Compound & Symmetry & Case & Method & Remark & Result \\
\hline
α-quartz SiO₂(0001) bearing 9.7 geminal silanols/nm² in which 9.7 OH/nm² were exchanged for Cl & - & recoil ejection of OSiCl3 from the surface, T = 0 K, supercell area 1.44 nm², one trajectory following a 21.11 eV outward normal recoil of the whole OSiCl₃ species, with its O atom 2.95 Å deeper than the topmost atom and 1 O–Si bond to the surface & r2SCAN molecular dynamics & - & potential energy gained by the system at time 9.9 fs 1.43 eV; potential energy gained by the system at time 20.25 fs 3.17 eV; potential energy gained by the system at time 32.58 fs 5.54 eV; potential energy gained by the system at time 45.79 fs 7.61 eV; potential energy gained by the system at time 63.01 fs 10.34 eV; potential energy gained by the system at time 82.93 fs 12.91 eV \\
H interstitial near the amorphous Al₂O₃/amorphous Si₃N₄ interface & - & site in a-Al₂O₃ at 4.6 Å from interface no. 1, bound to 1 O in the +1 state and to 1 Al in the -1 state & HSE06 & one site in one model; one charge is only metastable; the H stays a proton, with its electrons on the stack's own atoms; this method missed its lab check & 0/-1 CTL referenced to the VBM of amorphous Si₃N₄ -0.23 eV; energy from the 0/-1 transition level up to the amorphous Si₃N₄ CBM 4.67 eV; 0/-1 CTL referenced to the VBM of amorphous Al₂O₃ 2.18 eV; energy from the 0/-1 transition level up to the amorphous Al₂O₃ CBM 3.25 eV \\
hexagonal Ru & P6$_{3}$/mmc, No. 194 & Al on one Ru site paired with F displaced from the center of a second, vacant Ru site, supercell size: 96 sites & RPBE on rescaled r2SCAN geometries & the same calculation in r2SCAN missed its lab check on indium's pairs in Cu and Ag; may include binding to the vacancy beside F; the interaction reaches far, so further shells and periodic images may matter & E_bind for the most energetically favourable geometry found (positive if bound) 0.730 eV \\
(213̄1) twinning boundary in Zr (hcp) & - & - & LAK + Landauer transport & the same calculation in r2SCAN missed its lab check; may depend on the cell's size & Sharvin-corrected specific resistance 3.04 fΩ m²; average probability of electron reflection 59.2 %; areal Landauer conductance 0.1944 ×10¹⁵ S/m² \\
Ta & P4₂/mnm, #136 & Sᵢ migration & PBEsol on rescaled r2SCAN geometries & not checked against measurements & migration barrier for 3D diffusion without ZPE correction 1.12 eV; 3D diffusion barrier with r2SCAN zero-point correction 1.10 eV \\
w-AlN & - & interstitial nitrogen complexed with a scandium atom occupying an aluminum lattice site (Nᵢ–Sc_Al), charge +2, C1 but nearly Cs symmetry, local vibrational mode: the only one, mainly a stretch of N-N & r2SCAN & - & mode frequency (harmonic) 1839 1/cm; harmonic frequency ω with nitrogen-15 substituted for the defect's nitrogen-14 atom 1808 1/cm; harmonic frequency with ¹⁵N substituted for ¹⁴N at an N site 1.19 Å from the defect N atom 1809 1/cm \\
an O vacancy holding one H in amorphous In-Ge oxide (In:Ge = 5:1) & - & mean over sites & HSE06 + transition-state theory with r2SCAN prefactors & a learned potential made the glass; not checked against measurements; in r2SCAN it would probably ionise first at some sites & log10 rate constant (s⁻¹) at 100 °C for transfer of H from metal to oxygen forming OH, lowest-barrier path, charge state +1 -0.2; log10 rate constant (s⁻¹) at 250 °C for transfer of H from metal to oxygen forming OH, lowest-barrier path, charge state +1 3.6; log10 rate constant (s⁻¹) at 400 °C for transfer of H from metal to oxygen forming OH, lowest-barrier path, charge state +1 5.8 \\
monoclinic (P21/c) HfO2 with In on 6.25% of the cation sites and compensating vacancies on 1.56% of the O sites & - & clamped to the polar phase's (001) plane at +2% biaxial strain, in its own lowest orientation, one quasi-random Hf30In2O63 cell & PBEsol & not checked against measurements & energy above the polar Pca2_1 film -88.8 meV per formula unit \\
Si(100)-2×1 fully terminated by H–Si–Si–H dimers & - & reaction Si-H* + Ge2H6 → Si-GeH3* + GeH4 (ligand exchange on a hydrogen-ended surface; GeH3 = germyl), 1.18 nm² surface cell & transition-state theory on HSE06-D3(BJ)//r2SCAN+rVV10 & not checked against measurements & log10 of the gas-surface reaction rate per available site (s⁻¹) at a reactant partial pressure of 1 Torr and 100 °C -23.7; log10 of the gas-surface reaction rate per available site (s⁻¹) at a reactant partial pressure of 1 Torr and 200 °C -18.3; log10 of the gas-surface reaction rate per available site (s⁻¹) at a reactant partial pressure of 1 Torr and 300 °C -14.7; log10 of the gas-surface reaction rate per available site (s⁻¹) at a reactant partial pressure of 1 Torr and 400 °C -12.2; base-10 logarithm of the forward reaction rate constant (s⁻¹) from the adsorbed complex at 100 °C -19.1; base-10 logarithm of the forward reaction rate constant (s⁻¹) from the adsorbed complex at 200 °C -12.3 \\
AlH3(N(CH3)3) adsorbed on Al-terminated Ni2Al3(10-11) & - & - & optB88-vdW//rev-vdW-DF2 & the same calculation in rev-vdW-DF2 missed its lab check & adsorption energy, with more negative values meaning stronger binding -2.03 eV; ΔE_f [Al(s), CH₄(g), NH₃(g), H₂(g) reference] 0.36 eV \\
aqueous [VF₂(OH)₂(H₂O)₂]⁻ ion & - & distorted-octahedral geometry, triplet state & ωB97M-V/SMD//B3LYP-D4 with no outer waters & - & E_HOMO -8.131 eV; LUMO energy (may be a diffuse state) 0.722 eV; continuum-model energy of solvation -383.3 kJ/mol; electric dipole moment μ (centre-of-mass origin) 11.32 D \\
a Ga dangling bond (backed by two As and one O) with added NH2 near the interface of Al2O3 on cation-terminated In0.5Ga0.5As(001) & - & 0.4 Å into the In0.5Ga0.5As from interface 1, the upper cation-terminated (001) face of In0.5Ga0.5As against Al2O3 & HSE06 & one site in one model; the site was built around H, so may be tight; a lower structure may be missing; not checked against measurements & passivation reaction energy (exothermic negative), exchanging atoms with N₂ and H₂ gas molecules, Fermi level at mid-gap of In₀.₅Ga₀.₅As -1.21 eV; reaction energy of passivation by NH₃ with 1/2 H₂ released (negative if exothermic), E_F at mid-gap of In₀.₅Ga₀.₅As -0.10 eV \\
Zn substituting for Ni at the Σ9 (221)[1-10] symmetric tilt grain boundary in CsCl-type NiAl & - & one solute atom per 0.74 nm² & r2SCAN & not checked against measurements; the cut leaves faces that lie above the crystal's plain ones & Rice-Wang change in work of separation per solute atom, solute left in its as-cleaved position (negative if embrittling) -0.86 eV; W_sep(segregated) − W_sep(clean), as-cleaved solute position -0.19 J/m²; solute segregation energy to the free surface of NiAl, substitutional bulk reference, no migration to another surface site after cleavage (negative favours segregation) -1.67 eV \\
Ni(CH2CHCH2)Cp adsorbed on Ni/Si-terminated NiSi(111) precovered with 2.6 N(CH3)2 per nm² & - & 1.16 nm² cell & optB88-vdW//rev-vdW-DF2 & the same calculation in rev-vdW-DF2 missed its lab check on clean surfaces; it binds differently on the clean surface & shift in adsorption energy vs. the clean surface (positive if weaker) 0.59 eV \\
CoSi & P213 & randomly placed interstitial N atoms, 3.1 per 100 lattice sites, begun with parallel moments, atoms at rest, averaged over directions & PBEsol + Kubo-Greenwood & not checked against measurements; unreliable and perhaps mostly an artifact, as the method gives even the perfect crystal a sizable resistivity; the host has few or slow carriers, so it may be off severalfold & residual electrical resistivity of the up-spin subband alone (initial moments taken as spin up) 770 μΩ cm; spin-resolved residual resistivity for spin opposite to the starting magnetization 770 μΩ cm \\
hydroxylated m-HfO₂(1̄11) with 2.3 terminal and 2.3 bridging OH groups per nm² & - & band of the antisymmetric Hf-O stretch of O bonded to three Hf (mixed with the skeletal bend at Hf bonded to seven O; antisymmetric Hf-O stretch of O bonded to two Hf; one mode per cell) at the reacting site before the step (O)2HfCl2* + H2O → (O)2HfCl(OH)* + HCl (earlier: HfCl4 binds at O-H and loses Cl as HCl, then the grafted group loses Cl as HCl to another O-H), 1.3 nm² supercell & rev-vdW-DF2 & not checked against measurements; less sure, as it couples to atoms that were held & IR intensity per cell with the field normal to the surface 19 km/mol \\